Simulation summary

## Cu (001) on a LiTaO3 (10−10) substrate
r2SCAN+rVV10 results
remark: this method failed a lab check: a work of adhesion's change between two substrates
work of separation: 1.00 J/m²
work of adhesion (at most twice the metal's surface energy): 1.00 J/m²
contact angle: 120 degrees

## Tl (0001) on a Nb2O5 (100) substrate
r2SCAN+rVV10 results
spacing: 2.52 Å